| Formula | Symmetry | System | Method | Remark | Result |
|---|---|---|---|---|---|
| alpha-cristobalite SiO₂ (101) surface carrying 4.9 × 10¹⁴ single silanols/cm² | - | loss peak (mostly the antisymmetric Si-O stretch of O bonded to two Si) in the infrared difference spectrum (after less before, reacting groups only, field normal to the surface, 20 cm-1 line width) of the step O-SiH3* + H2O → O-SiH2(OH)* + H2 (earlier: SiH3(NiPr2) binds at O-H and loses NiPr2 as HNiPr2), cell area 1.6 nm² | r2SCAN+rVV10 | such values missed their lab check in r2SCAN+rVV10; the product may have lower forms | ν̃_harm 1158 cm^-1 |
| a-InGaZnO₄ (6.9 OH/nm²) | - | band of the O-H stretch of weakly hydrogen-bonded OH bonded to Ga (one mode per cell) at the reacting site before the step O-H* + O-AlMe2* → (O)2AlMe* + CH4 (earlier: AlMe3 monomer binds at O-H and loses Me as CH4), cell area 1.2 nm² | r2SCAN+rVV10 | such values missed their lab check in r2SCAN+rVV10; one small patch, and a learned potential made the glass; noisy force constants | ν̃_harm 3763 cm^-1; harmonic vibrational frequency upon H-to-D isotopic substitution 2739 cm^-1 |
| β-Si3N4(0001) with 6.0 NH2 and 6.0 NH per nm² | - | band of the rock of NH2 bonded to Si (mixed with the bend of CH bonded to two C and Ru; 2 modes per cell) at the reacting site after the step N-H* + Ru(EtCp)(dmpd) → N-Ru(EtCp)* + Hdmpd (dmpd = 2,4-dimethylpentadienyl), 1.5 nm² cell | rev-vdW-DF2 | such values missed their lab check in r2SCAN+rVV10; the product may have lower forms | intensity-weighted average harmonic wavenumber 890 cm^-1 |
| bare (111)-oriented Ir | - | band of the C-C stretch of CH2 bonded to C and Ir (one mode per cell) at the reacting site after the step Ru(EtCp)2 → C14H17Ru* + H* (Ru(EtCp)2 dissociates at a C-H bond of an ethyl's CH3), cell area 1.0 nm² | r2SCAN+rVV10 | such values missed their lab check in r2SCAN+rVV10; the product may have lower forms | ν̃_harm 993 cm^-1 |
| clean (1̄11) facet of m-HfO₂ | - | band of the Hf-F stretch of F bonded to Hf and Mo (mixed with the Hf-F stretch of F bonded to two Hf; the 3rd highest in wavenumber of 3 such; one mode per cell) at the reacting site after the step MoF6 → MoF5* + F*, cell area 1.3 nm² | r2SCAN+rVV10 | such values missed their lab check in r2SCAN+rVV10; other bonds also changed, which the equation doesn't show; the product may have lower forms; less sure, as it couples to atoms that were held | ν̃_harm 431 cm^-1 |
| wurtzite GaN | P63mc | Li on Ga's site next to P on N's site, charge -2, C3v symmetry, local vibrational mode: the 6th highest of 7, 2-fold degenerate, in a phonon gap | DFT (r2SCAN) | its lab check passed, but had no case like this | ν_harm 410 cm^-1; ω_harm (⁶Li substituted for ⁷Li at the defect Li) 416 cm^-1 |